{"formula": "layered LiCoO2", "sg": "R-3m", "case": "Sn substituting for Co, under +2% of biaxial strain in the (0001) plane, 1 in 13", "xc": "DFT (PBE)", "substitution energy [eV]": 0.23}